Calculated properties

crystal, system, method, C–O bond distance in the adsorbate [Å], d_max(Ni-N) within the adsorbate [Å]
Ni(dmap)2 adsorbed on Al/Ni-terminated NiAl(110) precovered with 12.2 Al per nm², "1.64 nm² cell, dmap: 1-dimethylamino-2-propoxide", rev-vdW-DF2, 1.43, 2.16